Computed values

Calculations on wurtzite ZnSe (space group No. 186) with rev-vdW-DF2 yield a calculated band gap of 1.25 eV. In experiments on it, the band gap is 2.8 eV (wurtzite, 0 K, direct). Calculations on Cu<sub>3</sub>AgCl<sub>4</sub> (space group No. 215) with revPBE yield a calculated band gap of 0.75 eV. With DFT (PBEsol), we obtain for SnSiO<sub>4</sub> (space group No. 65) a calculated band gap of 1.76 eV. With r2SCAN+D3(BJ), we obtain for a (100)-oriented surface of PbFCl-type ZrOS (t<sub>film</sub> = 19.9 Å) a calculated band gap of 1.44 eV. With GW (G0W0 from PBEsol), we obtain for Mg4AsBr3Cl2 (space group P-62m) a calculated band gap of 3.65 eV. Calculations on a sheet of GaScO<sub>3</sub> (space group No. 156) (4-layer stack) with HSE06 hybrid DFT yield a calculated band gap of 0.00 eV. With DFT (PBE), we obtain for InAuSb2 (space group R3m) a calculated band gap of 0.00 eV. Calculations on a (010)-oriented surface of Ta<sub>2</sub>O<sub>5</sub> (space group No. 65) (t<sub>film</sub> = 19.5 Å) with HSE06@PBE yield a calculated band gap of 2.79 eV. In the lab, bulk Ta2O5 (phase not stated) shows a band gap of 4.1 eV (approximate value).